Calculated properties

Crystal  Space group  System  Theory  Remark  Result
ZrNbSn2Te4Se4  Pm  -  DFT-LDA  -  computed band gap 0.0 eV
Ta4Pt4Si3Ge  Cm  -  r2SCAN+SOC  -  computed band gap 0.0 eV
monoclinic Al₄Mo  Cm  Mg replacing Mo (10-fold site), 1 out of 6  r2SCAN meta-GGA  -  density of electronic states g(E) within roughly 0.4 eV on either side of the Fermi level 0.282 states/eV per atom
monoclinic Cl₂₃FI₄Rb₄  Cm  -  PBE0  doubtful: the cell may not be fully relaxed  computed width of the largest electronic gap close to EF 3.165 eV; computed energy gap between occupied and unoccupied states 3.165 eV
trigonal BiCoCuSn  P3m1  -  r2SCAN meta-GGA  -  formation energy per atom 0.2 eV atom⁻¹
tetragonal MnSbTi(001)  P4/nmm  12.1 Å thick film  GAM  -  density of electronic states g(E) within roughly 0.2 eV on either side of the Fermi level 0.564 states/eV per atom
cubic Fe₂GeMn(110)  Fm-3m  4.0 Å thick film  HSE06 hybrid DFT  -  density of electronic states g(E) within roughly 0.2 eV on either side of the Fermi level 0.236 states/eV per atom; electron spin polarization in an energy window around EF -2.70 %; largest local magnetic moment (spin contribution) 4.221 μB
cubic AlBaCaO₆Ru  F-43m  -  LDA (VWN)  not the ground state  computed band gap 0.0 eV